Computed values

We ran LAK on r2SCAN geometries on an In atom (bonded to 6 O at 2.12 to 2.29 Å) in a-In–Ga–Zn–O with cation ratio In:Ga:Zn = 2:1:3 (undefected host, quenched structure no. 4) (remark: such values missed their lab check, which had only other elements; a learned potential made the glass) and found that its quadrupole coupling C_Q of ¹¹⁵In is -142 MHz.

We ran r2SCAN on the Σ3 (111)[1-10] symmetric tilt grain boundary in L12 Al3Sc (0 K tensile test along the boundary normal without Poisson contraction, 40-site bicrystal, smallest width 5.8 Å, boundary separation 12 Å, cutoff energy 450 eV, strain referenced to the pristine bicrystal length, tensile positive) and found that its normal stress (at 16.5% strain) is 14.7 GPa, its normal stress (at 17.25% strain) is 11.7 GPa, its normal stress (at 18% strain) is 12.1 GPa, its normal stress (at 21% strain) is 13.4 GPa and its normal stress (at 24% strain) is 12.0 GPa.

When the gas-phase dissociative ionization e⁻ + P(NHMe)3 → P(NHMe)2⁺ + NHMe + 2 e⁻ is calculated with r2SCAN-D4//ωB97X-D3(BJ) (remark: not checked against measurements), the thermochemical threshold energy at 0 K is 8.57 eV.

We ran PBEsol on CaTiO3 in the perovskite structure with 1 Sr and 1 Zr substituting for Ca and Ti, respectively, per 8 f.u. (one SQS realization, zero-stress geometry, s.g. P1, a ≤ b ≤ c in pseudocubic notation) (remark: not checked against measurements; the perovskite cell's tilts and polarity may come from its cation order; includes local shifts around the defects) and found that its mean polar displacement of Ti along a is 0.000 Å, its mean polar displacement of Ti along b is 0.006 Å and its mean polar displacement of Ti along c is 0.059 Å.

We ran PBEsol on HSE06 geometries on an interstitial Fe atom complexed with an Au substitutional in diamond cubic silicon (Fd-3m, cubic) (charge +1, spin 1, about Cs symmetry, nucleus: Si with 4 Si at 2.35 to 2.36 Å, 4.94 Å from the atom with the most spin) (remark: another electronic state than HSE06's; may be spin-contaminated; the isotropic part lacks core polarization) and found that its isotropic ²⁹Si hyperfine coupling a is 4.21 MHz and its axial ²⁹Si hyperfine coupling b (A∥ = a + 2b) is 0.46 MHz.

We ran ωB97M-V//ωB97X-D3(BJ) on the gas-phase reaction MoH2Cp2 + Si(NH2)4 → MoH(NHSi(NH2)3)Cp2 + H2 (second reactant: a molecular model of an amino group; surface modeled: silicon nitride) (remark: not checked against measurements) and found that its reaction enthalpy at 298 K is 57.6 kJ/mol, its Gibbs energy of reaction at 100 °C and 1 bar is 74.8 kJ/mol, its Gibbs energy of reaction at 200 °C and 1 bar is 79.9 kJ/mol, its Gibbs energy of reaction at 300 °C and 1 bar is 84.8 kJ/mol and its Gibbs energy of reaction at 400 °C and 1 bar is 89.6 kJ/mol.

When Ni(acac) adsorbed on Al-terminated Ni2Al3(10-11) (acac: acetylacetonate) is calculated with r2SCAN+rVV10//rev-vdW-DF2 (remark: the same calculation in rev-vdW-DF2 missed its lab check), the formation energy (against Ni(s), CH4(g), H2O(g) and H2(g)) is 2.69 eV.

When the reaction CH3CH2OH* → CH2CH2OH* + H* on Mo(110) precovered with 1.1 PhMe per nm² (1.75 nm² cell) is calculated with rev-vdW-DF2, the C-H distance in the transition state (breaking bond) is 1.50 Å, the magnitude of the transition state's imaginary frequency (rigid slab) is 1077 cm-1, the net Bader charge on the adsorbate in the transition state is -0.43 e and the zero-point correction to the forward barrier is -0.16 eV.

When a Zn atom (bonded to 4 O at 1.91 to 2.37 Å) in a-Ga-Zn-O (cation ratio Ga:Zn = 1:2) (undefected host, quenched structure no. 3) is calculated with LAK on r2SCAN geometries (remark: such values missed their lab check; a learned potential made the glass), the quadrupole coupling C_Q of ⁶⁷Zn is 40.7 MHz.

We ran r2SCAN on HSE06 geometries on Nb on Hf's site next to Sr on Hf's site in monoclinic HfO2 (P21/c) (charge -2, spin 1/2, about C1 symmetry, nucleus: Nb with 7 O at 1.93 to 2.32 Å, part of the defect and with the most spin) and found that its net spin on the atom (in its Voronoi cell) is 0.729 electrons.

When N on P's site next to interstitial H in zinc-blende GaP (F-43m) (charge 0, spin 1/2, about C3v symmetry, nucleus: Ga with 1 H at 2.12 Å and 3 P at 2.33 Å, with the most spin) is calculated with DD-PBE0 on HSE06 geometries, the net spin on the atom (in its Voronoi cell) is 0.296 electrons.

When a B substitutional on In in ordered In0.25Al0.75As (P-43m, cubic) (ordered phase of the alloy) is calculated with r2SCAN with HSE06 band edges, the only stable charge is 0.00 e.

When gaseous Sb(OiPr)2 (name: diisopropoxoantimony) is calculated with ωB97M-V//ωB97X-D3(BJ) (remark: not checked against measurements), the adiabatic ionization energy is 6.72 eV.

We ran r2SCAN on an In atom (bonded to 5 O; 3.63 Å from the defect) at an O vacancy holding one H (charge +1; as H on metal; the missing O was bonded to 2 In and 1 Ga; nearest metals Ga at 1.9 Å, In at 2.1 Å, In at 2.2 Å, In at 3.4 Å and In at 3.6 Å) in amorphous In-Ga oxide (In:Ga = 2:1) (remark: such values missed their lab check, which had only other elements; a learned potential made the glass) and found that its quadrupole coupling C_Q of ¹¹⁵In is 309 MHz and its field-gradient asymmetry η is 0.22.

When an In atom (bonded to 5 O at 2.04 to 2.20 Å) in amorphous In2O3 (a-In2O3) (undefected host, quenched structure no. 7) is calculated with r2SCAN with semicore states (remark: such values missed their lab check, which had only other elements; a learned potential made the glass), the quadrupole coupling C_Q of ¹¹⁵In is 117 MHz.

We ran DD-RSH-CAM on a Rh substitutional on Al in zinc-blende aluminum phosphide and found that its zero phonon line (electron capture at charge +1) is 1.67 eV, its relaxation energy (electron capture at charge +1) is 0.32 eV, its mean phonon energy (electron capture at charge +1) is 34 meV, its lower bound on the Huang Rhys factor (electron capture at charge +1) is 9.3, its classical barrier to nonradiative capture (electron capture at charge +1) is 1.43 eV and its emission peak if radiative (electron capture at charge +1) is 1.35 eV.